r2SCAN gives Ru4ZnSi3 (space group R-3m, No. 166) (spin-orbit: if heavy) a minimum over directions of the phonon-limited resistivity ρ at room temperature (r2SCAN, with SOC correction if any) of 9.42 μΩ cm, a resistivity anisotropy ρ_max/ρ_min (r2SCAN, with any spin-orbit correction) of 1.83, an electrical resistivity due to phonon scattering at 77 K in the Ziman approximation, using r2SCAN with any correction for spin-orbit interaction of 1.60 μΩ cm, a phonon-limited TCR at room temperature (r2SCAN, including any SOC correction) of 0.374 % per K, a r2SCAN Drude scattering time τ of electrons at room temperature, including any SOC correction of 14.3 fs and an unscreened free-carrier plasma energy (r2SCAN meta-GGA, any SOC correction included) of 5.56 eV.
r2SCAN gives Li2Zr3N4 (space group R-3m, No. 166) (spin-orbit: if heavy) a minimum over directions of the phonon-limited resistivity ρ at room temperature (r2SCAN, with SOC correction if any) of 59.86 μΩ cm, a resistivity anisotropy ρ_max/ρ_min (r2SCAN, with any spin-orbit correction) of 25.97, a ρ_ph(77 K) from Ziman's resistivity formula of 11.09 μΩ cm, a phonon-limited TCR at room temperature (r2SCAN, including any SOC correction) of 0.402 % per K, a r2SCAN Drude scattering time τ of electrons at room temperature, including any SOC correction of 3.2 fs and an unscreened free-carrier plasma energy (r2SCAN meta-GGA, any SOC correction included) of 4.18 eV.
r2SCAN gives TiMo2C3 (space group P-6m2, No. 187) a minimum over directions of the phonon-limited resistivity ρ at room temperature (r2SCAN, with SOC correction if any) of 20.99 μΩ cm.
r2SCAN gives ScZr3N4 (space group Pm-3m) (spin-orbit: if heavy) a minimum over directions of the phonon-limited resistivity ρ at room temperature (r2SCAN, with SOC correction if any) of 12.72 μΩ cm, a resistivity anisotropy ρ_max/ρ_min (r2SCAN, with any spin-orbit correction) of 1.00, a ρ_ph(77 K) from Ziman's resistivity formula of 0.96 μΩ cm, a phonon-limited TCR at room temperature (r2SCAN, including any SOC correction) of 0.446 % per K, a r2SCAN Drude scattering time τ of electrons at room temperature, including any SOC correction of 6.5 fs and an unscreened free-carrier plasma energy (r2SCAN meta-GGA, any SOC correction included) of 7.72 eV.
r2SCAN predicts that Sc3Ga4O10 (space group R-3m, No. 166) (spin-orbit: if heavy) has a minimum over directions of the phonon-limited resistivity ρ at room temperature (r2SCAN, with SOC correction if any) of 56.90 μΩ cm, a resistivity anisotropy ρ_max/ρ_min (r2SCAN, with any spin-orbit correction) of 210.44, a ρ_ph(77 K) from Ziman's resistivity formula of 7.16 μΩ cm, a phonon-limited TCR at room temperature (r2SCAN, including any SOC correction) of 0.464 % per K, a r2SCAN Drude scattering time τ of electrons at room temperature, including any SOC correction of 10.2 fs and an unscreened free-carrier plasma energy (r2SCAN meta-GGA, any SOC correction included) of 2.38 eV.
r2SCAN predicts that Ga3Al4 (space group R-3m, No. 166) (spin-orbit: if heavy) has a minimum over directions of the phonon-limited resistivity ρ at room temperature (r2SCAN, with SOC correction if any) of 6.80 μΩ cm, a resistivity anisotropy ρ_max/ρ_min (r2SCAN, with any spin-orbit correction) of 1.08, an electrical resistivity due to phonon scattering at 77 K in the Ziman approximation, using r2SCAN with any correction for spin-orbit interaction of 1.11 μΩ cm, a phonon-limited TCR at room temperature (r2SCAN, including any SOC correction) of 0.366 % per K, a r2SCAN Drude scattering time τ of electrons at room temperature, including any SOC correction of 7.3 fs and an unscreened free-carrier plasma energy (r2SCAN meta-GGA, any SOC correction included) of 9.79 eV.
r2SCAN predicts that Ti9Ge4Si3 (space group I-42m, No. 121) (spin-orbit: if heavy) has a minimum over directions of the phonon-limited resistivity ρ at room temperature (r2SCAN, with SOC correction if any) of 30.28 μΩ cm, a resistivity anisotropy ρ_max/ρ_min (r2SCAN, with any spin-orbit correction) of 4.23, an electrical resistivity due to phonon scattering at 77 K in the Ziman approximation, using r2SCAN with any correction for spin-orbit interaction of 6.90 μΩ cm, a phonon-limited TCR at room temperature (r2SCAN, including any SOC correction) of 0.386 % per K, a r2SCAN Drude scattering time τ of electrons at room temperature, including any SOC correction of 19.7 fs and an unscreened free-carrier plasma energy (r2SCAN meta-GGA, any SOC correction included) of 2.01 eV.
r2SCAN predicts that RhCuSi (space group Pnma) (spin-orbit: if heavy) has a minimum over directions of the phonon-limited resistivity ρ at room temperature (r2SCAN, with SOC correction if any) of 20.23 μΩ cm, a resistivity anisotropy ρ_max/ρ_min (r2SCAN, with any spin-orbit correction) of 1.43, an electrical resistivity due to phonon scattering at 77 K in the Ziman approximation, using r2SCAN with any correction for spin-orbit interaction of 3.81 μΩ cm, a phonon-limited TCR at room temperature (r2SCAN, including any SOC correction) of 0.363 % per K, a r2SCAN Drude scattering time τ of electrons at room temperature, including any SOC correction of 8.7 fs and an unscreened free-carrier plasma energy (r2SCAN meta-GGA, any SOC correction included) of 4.95 eV.
r2SCAN predicts that CoNi2Be3 (space group P-3m1, No. 164) (spin-orbit: if heavy) has a minimum over directions of the phonon-limited resistivity ρ at room temperature (r2SCAN, with SOC correction if any) of 3.78 μΩ cm, a resistivity anisotropy ρ_max/ρ_min (r2SCAN, with any spin-orbit correction) of 1.82, an electrical resistivity due to phonon scattering at 77 K in the Ziman approximation, using r2SCAN with any correction for spin-orbit interaction of 0.32 μΩ cm, a phonon-limited TCR at room temperature (r2SCAN, including any SOC correction) of 0.451 % per K, a r2SCAN Drude scattering time τ of electrons at room temperature, including any SOC correction of 48.5 fs and an unscreened free-carrier plasma energy (r2SCAN meta-GGA, any SOC correction included) of 4.76 eV.
r2SCAN predicts that ScZrAl6 (space group Fm-3m, No. 225) (spin-orbit: if heavy) has a minimum over directions of the phonon-limited resistivity ρ at room temperature (r2SCAN, with SOC correction if any) of 10.87 μΩ cm, a resistivity anisotropy ρ_max/ρ_min (r2SCAN, with any spin-orbit correction) of 1.00, an electrical resistivity due to phonon scattering at 77 K in the Ziman approximation, using r2SCAN with any correction for spin-orbit interaction of 0.97 μΩ cm, a phonon-limited TCR at room temperature (r2SCAN, including any SOC correction) of 0.399 % per K, a r2SCAN Drude scattering time τ of electrons at room temperature, including any SOC correction of 16.3 fs and an unscreened free-carrier plasma energy (r2SCAN meta-GGA, any SOC correction included) of 5.26 eV.
r2SCAN predicts that beta1-Cu3Al (space group Fm-3m, No. 225) has a minimum over directions of the phonon-limited resistivity ρ at room temperature (r2SCAN, with SOC correction if any) of 4.42 μΩ cm.
r2SCAN gives LiTi2CO2 (space group P-3m1) (spin-orbit: if heavy) a minimum over directions of the phonon-limited resistivity ρ at room temperature (r2SCAN, with SOC correction if any) of 16.23 μΩ cm, a resistivity anisotropy ρ_max/ρ_min (r2SCAN, with any spin-orbit correction) of 42.90, an electrical resistivity due to phonon scattering at 77 K in the Ziman approximation, using r2SCAN with any correction for spin-orbit interaction of 1.04 μΩ cm, a phonon-limited TCR at room temperature of 0.481 % per K, a r2SCAN Drude scattering time τ of electrons at room temperature, including any SOC correction of 11.3 fs and an unscreened free-carrier plasma energy (r2SCAN meta-GGA, any SOC correction included) of 4.25 eV.
r2SCAN gives Sc4P3S (space group Pm-3m, No. 221) (spin-orbit: if heavy) a minimum over directions of the phonon-limited resistivity ρ at room temperature (r2SCAN, with SOC correction if any) of 15.18 μΩ cm, a resistivity anisotropy ρ_max/ρ_min (r2SCAN, with any spin-orbit correction) of 1.00, an electrical resistivity due to phonon scattering at 77 K in the Ziman approximation, using r2SCAN with any correction for spin-orbit interaction of 1.15 μΩ cm, a phonon-limited TCR at room temperature (r2SCAN, including any SOC correction) of 0.412 % per K, a r2SCAN Drude scattering time τ of electrons at room temperature, including any SOC correction of 20.9 fs and an unscreened free-carrier plasma energy (r2SCAN meta-GGA, any SOC correction included) of 3.92 eV.
r2SCAN gives ZrNbC2 (space group R-3m) (spin-orbit: if heavy) a minimum over directions of the phonon-limited resistivity ρ at room temperature (r2SCAN, with SOC correction if any) of 20.12 μΩ cm, a resistivity anisotropy ρ_max/ρ_min (r2SCAN, with any spin-orbit correction) of 1.19, an electrical resistivity due to phonon scattering at 77 K in the Ziman approximation, using r2SCAN with any correction for spin-orbit interaction of 2.07 μΩ cm, a phonon-limited TCR at room temperature of 0.450 % per K, a r2SCAN Drude scattering time τ of electrons at room temperature, including any SOC correction of 6.7 fs and an unscreened free-carrier plasma energy (r2SCAN meta-GGA, any SOC correction included) of 5.69 eV.
r2SCAN gives Sc3B3N (space group P-3m1, No. 164) (spin-orbit: if heavy) a minimum over directions of the phonon-limited resistivity ρ at room temperature (r2SCAN, with SOC correction if any) of 12.73 μΩ cm, a resistivity anisotropy ρ_max/ρ_min (r2SCAN, with any spin-orbit correction) of 10.64, an electrical resistivity due to phonon scattering at 77 K in the Ziman approximation, using r2SCAN with any correction for spin-orbit interaction of 0.54 μΩ cm, a phonon-limited TCR at room temperature (r2SCAN, including any SOC correction) of 0.524 % per K, a Drude transport lifetime τ_tr at room temperature of 22.5 fs and an unscreened plasma frequency ω_p from the r²SCAN functional of 3.45 eV.
r2SCAN predicts that Zr2ZnSi2As2 (space group P-4m2, No. 115) (spin-orbit: if heavy) has a minimum over directions of the phonon-limited resistivity ρ at room temperature (r2SCAN, with SOC correction if any) of 16.11 μΩ cm, a resistivity anisotropy ρ_max/ρ_min (r2SCAN, with any spin-orbit correction) of 5.08, an electrical resistivity due to phonon scattering at 77 K in the Ziman approximation, using r2SCAN with any correction for spin-orbit interaction of 2.05 μΩ cm, a phonon-limited TCR at room temperature (r2SCAN, including any SOC correction) of 0.403 % per K, a r2SCAN Drude scattering time τ of electrons at room temperature, including any SOC correction of 21.2 fs and an unscreened free-carrier plasma energy (r2SCAN meta-GGA, any SOC correction included) of 3.23 eV.